amorphous InGaZnO4 of low density (4.75 g/cm³), O atom (bonded to 1 In and 2 Ga; 2.71 Å from the defect) at interstitial H (charge -1; as a hydroxyl; nearest metals Zn at 2.3 Å, Ga at 2.3 Å, In at 2.6 Å, In at 2.8 Å and In at 2.8 Å) / LAK on r2SCAN geometries (remark: such values missed their lab check; a learned potential made the glass; it may ionize in a larger cell; metals trap two of the electrons, and in HSE06 such forms are almost never as stable as charge +1; includes a lasting rearrangement of the glass) / ¹⁷O quadrupolar coupling constant C_Q: 5.10 MHz